Calculated properties

pyrite-type PtBi2 in Pa-3 by r²SCAN+rVV10 -> Pt 5d PDOS at EF (states/eV/Pt atom) 0.12, Bi 6s PDOS at EF (states/eV/Bi atom) 0.029, Bi 6p PDOS at EF (states/eV/Bi atom) 0.28
trigonal RbPbBiBr6 in P-31c, #163 by r²SCAN+rVV10 -> valence-band separation Ev1 − Ev2 0.00 eV